monoclinic hafnium(IV) oxide (P2₁/c), osmium dopant on a hafnium site (Os(Hf)), overall spin moment 2 μB when the defect charge is 0, 1 μB when it is -1 by r2SCAN (remark: the host also self-traps holes; from an extrapolated curve; such barriers missed their lab check, and real ones can be far lower) → classical hole capture barrier at charge -1 from the configuration coordinate diagram 1.54 eV